Simulation summary

HgCd3SeTe3 (P3m1) | DFT-r2SCAN | direction-averaged hole mass m_h (harmonic mean): 0.119 m0